Calculated properties

manganese iron scandium oxide MnFeScO₄ (space group #91) by DFT (r2SCAN) → volume per atom 11.3 A^3/atom
Sn2GeO6 (space group P42/mnm) by DFT (PBE) → shear modulus μ 93.7 GPa, Young's modulus of elasticity 240 GPa
barium lead cerium oxide Ba₂PbCeO₆ (space group #87) by PBEsol, harmonic → lowest non-acoustic phonon frequency at Γ using the PBEsol functional (negative values denote imaginary modes) -57 cm⁻¹, PBEsol wavenumber of the highest mode at q = 0 with no LO-TO correction 647 cm⁻¹, min ωph(q) over cell-doubling q (PBEsol, < 0 if imaginary) -16 cm⁻¹, most negative imaginary-mode wavenumber calculated with the PBEsol functional (0 if none) -57 cm⁻¹, maximum lattice vibrational frequency at the PBEsol level 653 cm⁻¹
LiLaTeF₂ (space group #166) by hybrid DFT (HSE06) → calculated energy gap 3.43 eV